{"compound": "hexagonal Zr3NiRhIrAl3", "space_group": "P-6", "method": "DFT-r2SCAN", "avg. Im ε_inter for λ from 800 to 2500 nm": 32}
{"compound": "tetragonal Rh2VAl", "space_group": "I4/mmm", "method": "DFT-r2SCAN", "avg. Im ε_inter for λ from 800 to 2500 nm": 28}